Sm2(SeO3)3 (P-1, #2); DFT (r2SCAN); volume: 15.1 A^3/atom
C18H9BBrF2N3 (P-1, #2); r2SCAN+rVV10; volume: 10.4 A^3/atom
VPdPtAu (P4mm, #99); DFT (r2SCAN); volume: 15.4 A^3/atom
Ti2MoAu2 (Cmmm); DFT (r2SCAN); volume: 17.2 A^3/atom